DFT results

Crystal & Space group & Case & Theory & Remark & Surface energy [J/m²] \\
\hline
tetragonal Ni-In-Sn compound Ni$_{4}$InSn$_{6}$ & I$\bar{4}$2m & (001) surface, thickness t = 14.1 Å & SCAN+rVV10 & doubtful: it includes the strain energy of another functional's geometry & 0.66 \\
rhombohedral MgCd$_{2}$HgTe$_{4}$ (magnesium cadmium mercury telluride) & R3m & (11$\bar{2}$0) surface, thickness t = 4.6 Å & WC & doubtful: it includes the strain energy of another functional's geometry & 0.26 \\
hexagonal La-Cu-Al compound La$_{2}$Cu$_{3}$Al & P6$_{3}$/mmc & (10$\bar{1}$0) surface, thickness t = 14.4 Å & DFT (PBEsol) & - & 1.08 \\
tetragonal Nb-Pd compound NbPd$_{2}$ & I4/mmm & (110) surface, thickness t = 9.4 Å & SCAN+rVV10 & doubtful: it includes the strain energy of another functional's geometry & 2.12 \\